{"compound": "tetragonal AlRu3Ta2", "space_group": "P4/mmm", "system": "(101) facet, film thickness 8.8 Å", "method": "PET-MAD-S 1.6 (machine-learned potential)", "surface energy per unit area [J/m²]": 3.06}
{"compound": "orthorhombic Ge3N8SiSn2", "space_group": "Imm2", "system": "V_Sn[0], 28 atoms/cell", "method": "rVV10", "remark": "doubtful: the run may have ended in a false, metastable or unconverged electronic or spin state", "theoretical largest gap near E_F [eV]": 0.827}
{"compound": "ScV4Al8", "space_group": "I4/mmm", "system": "Ga substituting for Al (10-fold site), 1 in 16", "method": "rev-vdW-DF2", "DOS near E_F (about ±0.4 eV) [states/eV per atom]": 0.709}
{"compound": "orthorhombic Mg2PtSr", "space_group": "Cmcm", "system": "(001) facet, film thickness 16.2 Å", "method": "GGA-PBEsol", "DOS near E_F (about ±0.2 eV) [states/eV per atom]": 0.538}